Simulation summary

monoclinic zirconium oxide, C_{O}, ground-state structure at each charge state q / DD-r2SCAN (remark: not checked against measurements) / relaxation volume (charge +3, Fermi level at the valence band top) -3.9 Å³ / relaxation volume (charge +3, Fermi level at the conduction band bottom) -3.0 Å³
4H-carborundum, Ar_{i}, minimum-energy geometry along the jump path / DFT-PBEsol (remark: not checked against measurements) / relaxation volume (charge 0) 19.2 Å³
o-hafnium dioxide [Pca21], Mg_{Hf}, ground-state structure at each charge state q / DFT (r2SCAN) (remark: not checked against measurements) / relaxation volume (charge -2, Fermi level at the valence band top) 2.4 Å³ / relaxation volume (charge -2, Fermi level at the conduction band bottom) -1.1 Å³ / slope of the formation energy with tensile biaxial strain in the (001) plane (charge -2, Fermi level at the valence band top) -20 meV/% / slope of the formation energy with tensile strain under uniaxial stress along [100] (charge -2, Fermi level at the valence band top) 28 meV/%
diamond cubic Si [Fd-3m], S on Si's site, in its lowest form at each charge / hybrid DFT (HSE06) / relaxation volume (charge +2, Fermi level at the valence band top) 0.0 Å³ / relaxation volume (charge +2, Fermi level at the conduction band bottom) -5.7 Å³ / slope of the formation energy with tensile biaxial strain in the (001) plane (charge +2, Fermi level at the valence band top) 0 meV/% / slope of the formation energy with tensile strain under uniaxial stress along [110] (charge +2, Fermi level at the valence band top) 0 meV/%
wurtzite zinc monoxide [P63mc], Ga_{Zn}, ground-state structure at each charge state q / DD-r2SCAN (remark: not checked against measurements) / relaxation volume (charge +1, Fermi level at the valence band top) 0.9 Å³ / relaxation volume (charge +1, Fermi level at the conduction band bottom) 3.4 Å³ / slope of the formation energy with tensile biaxial strain in the (001) plane (charge +1, Fermi level at the valence band top) -23 meV/% / slope of the formation energy with tensile strain under uniaxial stress along [100] (charge +1, Fermi level at the valence band top) -6 meV/%
hexagonal gallium mononitride, Pt_{i}, ground-state structure at each charge state q / hybrid DFT (HSE06) (remark: not checked against measurements) / relaxation volume (charge +2, Fermi level at the valence band top) 23.1 Å³ / relaxation volume (charge +2, Fermi level at the conduction band bottom) 35.3 Å³ / slope of the formation energy with tensile biaxial strain in the (001) plane (charge +2, Fermi level at the valence band top) -436 meV/% / slope of the formation energy with tensile strain under uniaxial stress along [100] (charge +2, Fermi level at the valence band top, minimum over orientations) -150 meV/% / slope of the formation energy with tensile strain under uniaxial stress along [100] (charge +2, Fermi level at the valence band top, maximum over orientations) -144 meV/%
zinc-blende boron nitride, (C_{N}–v_{N}) defect complex, ground-state structure at each charge state q / DD-r2SCAN (remark: not checked against measurements) / relaxation volume (charge +2, Fermi level at the valence band top) 6.0 Å³ / relaxation volume (charge +2, Fermi level at the conduction band bottom) 7.2 Å³ / slope of the formation energy with tensile biaxial strain in the (001) plane (charge +2, Fermi level at the valence band top, minimum over orientations) -271 meV/% / slope of the formation energy with tensile biaxial strain in the (001) plane (charge +2, Fermi level at the valence band top, maximum over orientations) -186 meV/% / slope of the formation energy with tensile strain under uniaxial stress along [110] (charge +2, Fermi level at the valence band top, minimum over orientations) -146 meV/% / slope of the formation energy with tensile strain under uniaxial stress along [110] (charge +2, Fermi level at the valence band top, maximum over orientations) -67 meV/%
diamond-cubic germanium [Fd-3m], S_{i}, minimum-energy geometry along the jump path / DFT (r2SCAN) (remark: this method missed its lab check) / relaxation volume (charge 0) 24.7 Å³